DFT results

| compound | space group | method | calculated absorption onset relative to the band gap [eV] | direct absorption onset at α = 10 μm⁻¹ [eV] | optical absorption coefficient for vertical transitions at a wavelength of 589 nm [per μm] | ideal solar cell efficiency for a 0.5 μm thick absorber with direct absorption only [%] |
|---|---|---|---|---|---|---|
| lanthanum yttrium indium telluride (LaY2In3Te6) | C2/m, No. 12 | r2SCAN+rVV10 shifted to the HSE06 gap | 1.49 | 2.46 | 6.0 | 1.6 |
| strontium cadmium phosphide (SrCd2P2) | P-3m1, No. 164 | r2SCAN shifted to the HSE06 gap | 0.07 | 2.44 | 6.3 | 29.5 |